Computed values

crystal, symmetry, theory, alloy formation enthalpy from the P4/mmm parent compounds Mg3TiRh4 and Mg3TiCo4 [meV per atom]
Mg3TiCo2Rh2, P-4m2, MACE-MPA-0 (machine-learned potential), 2.435